Calculated properties

With RPBE//rev-vdW-DF2, we obtain for O-adatom-covered ε-TaN(10-11) (N-terminated) (lateral cell area: 1.12 nm²) (remark: not checked against measurements) a mean energy of formation per adsorbate from O₂(g) at 0.9 per nm² of -4.27 eV, a mean energy of formation per adsorbate from O₂(g) at 3.6 per nm² of -4.20 eV and a mean energy of formation per adsorbate from O₂(g) at 5.4 per nm² of -3.78 eV. Calculations on the reaction Ti(NH3)I2* → TiI2* + NH3* on N/Ti-terminated TiN(100) with rev-vdW-DF2 yield a r(Ti···N) of the scissile bond in the transition structure of 2.64 angstrom, an abs(ν_imag) at the TS, rigid slab of 47 cm-1, a Q_ads^TS (Bader, net) of -0.02 e and a zero-point energy contribution to the forward activation barrier of -0.02 eV. Calculations on the aqueous cleavage of the Si-N bond of Si(NH2)3-N(SiH3)2 (a cluster model of silicon nitride) by water (helped by H2PO4⁻) (3 further explicit waters, etchant at 1 mol/L, associative path) with ωB97M-V/SMD//B3LYP-D4 (remark: this method missed its lab check) yield a Gibbs energy change ΔG for forming the prereaction complex from the separated reactants at 25 °C of 24.0 kJ/mol, a relative Gibbs energy of TS1 (Si-O formation, 25 °C, separated reactants taken as zero) of 50.8 kJ/mol, a G(first intermediate, adduct) − G(separated reactants) at 25 °C of 19.2 kJ/mol, a Gibbs free energy of the second intermediate (adduct) relative to the separated reactants at 25 °C of 2.7 kJ/mol, a Gibbs energy ΔG of transition state 3 (hydrogen transfer step) with respect to infinitely separated reactants at 25 °C of 29.9 kJ/mol and a Gibbs free energy change for forming the third intermediate (adduct) from the isolated reactants at 25 °C of 21.9 kJ/mol. Calculations on the As–N complex (As_Si–N_O) in low quartz (SiO₂) (charge +1, spin 1/2, about C1 symmetry, nucleus: Si with 3 O at 1.59 to 1.60 Å and 1 N at 1.76 Å, 1.76 Å from the atom with the most spin) with DD-PBE0 on HSE06 geometries (remark: the isotropic part lacks core polarization) yield a ²⁹Si Fermi contact term of 34.0 MHz and a ²⁹Si dipolar hyperfine coupling T (A∥ = a_iso + 2T) of -0.15 MHz. With PBEsol + Boltzmann transport with a constant mean free path, we obtain for Lu₂AlSi₂ [Immm, orthorhombic] (r2SCAN-relaxed structure, a < b < c) (remark: the same calculation in r2SCAN missed its lab check; so anisotropic that a polycrystal's value can lie far from the mean) a Hall carrier concentration nH at 295 K (from the magnitude of the mean RH) of 1.50 ×10²² cm⁻³ and a μH/λ at 295 K (mean free path λ in nm) of 2.82 cm² V⁻¹ s⁻¹. Calculations on an O atom (bonded to 2 In and 1 Ga; 3.15 Å from the defect) at an O vacancy (charge 0; the missing O was bonded to 1 In and 2 Ga; nearest metals Ga at 1.5 Å, Ga at 1.7 Å, In at 2.4 Å, In at 3.2 Å and Ga at 3.6 Å) in melt-quenched amorphous InGaZnO₄ (quench rate 3 K/ps) with LAK on r2SCAN geometries (remark: such values missed their lab check; a learned potential made the glass) yield a NQCC C_Q for ¹⁷O of 5.09 MHz. Calculations on the reaction CHO2* → H* + CO2 at a full inhibitor layer of HCOOH (bound by HCOOH → CHO2* + ½ H2; 6.7 per nm²) on bare Cu(111) slab (slab cell with a surface area of 1.48 nm²) with r2SCAN+rVV10 (remark: other bonds change too) yield a q_Bader of the reacting C atom at the transition state of 2.05 e and a q_Bader of the reacting H atom at the transition state of -0.22 e. With RPBE//r2SCAN+rVV10, we obtain for the etch step (*Si)2(*SiI)SiI + HI(g) → (*Si)(*SiI)SiI2 + *SiH (HI breaking the Si-Si back bond) on Si(100)-(2×1), with one I on each dimer atom (1.18 nm² cell) (remark: not checked against measurements; includes the strain of a crowded layer) an adsorption energy of the pre-reaction complex (negative if exothermic) of 0.03 eV and a product energy minus the sum of the isolated reactant energies of 2.35 eV. With PBE0-D3(BJ)/SMD//B3LYP-D4, we obtain for acetic acid-induced In–As scission in In(OH)₂(H₂O)-AsH₂ (a cluster mimicking InAs) in aqueous medium (extra explicit H2O: 3, etchant: 1 mol/L, path: alternative to lowest found, mechanism: metal binds incoming group first) (remark: this method missed its lab check; the vibrations don't confirm a saddle; the metal has fewer neighbors than in many solids, so may react far more easily than its film; the metal may hold too few waters; ωB97M-V's barriers on metals are below measured ones) a Gibbs energy of activation at 25 °C taken as the largest increase from the reactants or any preceding minimum of 91.9 kJ/mol. With ωB97X-D3(BJ), we obtain for gaseous Ir(Me-amd)(C2H4) (name: (N,N'-dimethylacetamidinato)(ethylene)iridium) a shortest distance from the central iridium atom to a ligand nitrogen atom of 1.983 angstrom, a longest centre–ligand distance r_max(Ir–N) of 2.101 angstrom, a shortest distance from the central iridium atom to a ligand carbon atom of 2.068 angstrom, a longest centre–ligand distance r_max(Ir–C) of 2.076 angstrom, a smallest C2H4-Ir-N angle of 108 degrees and a largest C2H4-Ir-N angle of 172 degrees. With r2SCAN meta-GGA, we obtain for cation-deficient wurtzite AlN with 6.25% of cation sites vacant to compensate Zr on 18.8% of cation sites (zero external stress, random alloy modelled by one Al₃₆Zr₉N₄₈ SQS) (remark: not checked against measurements) an a of 3.226 angstrom and a unit-cell edge c of 4.974 angstrom. Calculations on W in place of one Si atom 5.4 Å below the Si-terminated C49-TiSi2(021) surface (axes a < c < b) with rev-vdW-DF2 (remark: this method missed its lab check on pure metals; the real surface would probably be partly covered by its own adatoms) yield a substitution energy E_sub (W on the Si site, elemental solid reference states) of 1.93 eV.